Simulation summary

r2SCAN meta-GGA predicts that V4GaSiC2 [P-6m2] has an ε″ (interband, 3 eV) of 13 and an ε″ (interband, 5 eV) of 14.

r2SCAN meta-GGA gives Sr2MgAg2 [C2/c] an ε″ (interband, 0.5 eV) of 91, an ε″ (interband, 0.75 eV) of 54, an ε″ (interband, 1 eV) of 36, an ε″ (interband, 1.25 eV) of 23, an ε″ (interband, 1.5 eV) of 15 and an ε″ (interband, 2 eV) of 7.4.

r2SCAN meta-GGA gives tetragonal Ba2Pt4Sn3As [P-4m2] an ε″ (interband, 3 eV) of 7.1 and an ε″ (interband, 5 eV) of 7.4.

r2SCAN meta-GGA gives SmPdP [P63/mmc] an ε″ (interband, 3 eV) of 8.3 and an ε″ (interband, 5 eV) of 7.8.

r2SCAN meta-GGA gives trigonal Zr2O [P-31m] an ε″ (interband, 3 eV) of 15 and an ε″ (interband, 5 eV) of 8.5.

r2SCAN+rVV10 predicts that monoclinic Sr3Mg2As4 [C2/m] has an ε″ (interband, 0.5 eV) of 0.83, an ε″ (interband, 0.75 eV) of 0.58, an ε″ (interband, 1 eV) of 0.60, an ε″ (interband, 1.25 eV) of 0.70, an ε″ (interband, 1.5 eV) of 1.0 and an ε″ (interband, 2 eV) of 1.7.

r2SCAN meta-GGA gives tetragonal AgAu5Zn8 [I-4] an ε″ (interband, 3 eV) of 7.8 and an ε″ (interband, 5 eV) of 3.5.

r2SCAN meta-GGA predicts that trigonal BaAl2GeSi [P3m1] has an ε″ (interband, 0.5 eV) of 1.1, an ε″ (interband, 0.75 eV) of 0.90, an ε″ (interband, 1 eV) of 8.0, an ε″ (interband, 1.25 eV) of 13, an ε″ (interband, 1.5 eV) of 10 and an ε″ (interband, 2 eV) of 8.5.